formula & system & method & remark & result \\
\hline
amorphous oxide with a metal composition of In:Ga:Zn = 4:1:1 & O atom (neighbours In at 2.10 Å (which has 4 O), In at 2.11 Å (5 O), In at 2.11 Å (5 O); 2.68 Å from the defect) at an O vacancy holding one H (charge -1; as H on metal; the missing O was bonded to 4 In; nearest metals In at 1.8 Å, In at 2.1 Å, In at 2.5 Å, In at 2.5 Å and Ga at 3.4 Å) & LAK ΔSCF on r²SCAN geometries & not checked against measurements; a learned potential made the glass; it may ionize in a larger cell; metals trap two of the electrons, and in HSE06 such forms are almost never as stable as charge +1; without the cell's charged background, about 0.2 eV higher per unit of positive charge & O 1s XPS binding energy shift vs. the mean over O atoms in the defect-free film -0.39 eV \\
the gas-phase ligand exchange Al(CH3)2Cl + TiCl4 → Al(CH3)Cl2 + Ti(CH3)Cl3 & - & transition-state theory with Eckart tunneling on ωB97M-V//ωB97X-D3(BJ) & not checked against measurements; part of the path wasn't followed, so the barrier may be higher; overstated, as the saddle lies below the reactants & common logarithm of the limiting high-pressure reaction probability per collision at 100 °C -4.6; common logarithm of the limiting high-pressure reaction probability per collision at 200 °C -4.7; common logarithm of the limiting high-pressure reaction probability per collision at 300 °C -4.8; common logarithm of the limiting high-pressure reaction probability per collision at 400 °C -4.9 \\